Within r2SCAN, Mg2ZnN2 (C2/m) is found to have a formation energy of -0.60 eV/atom.
Within HSE06, ZnAu2Sn (Pm) (remark: doubtful: it includes the strain energy of another functional's geometry) is found to have a formation energy of -0.10 eV/atom.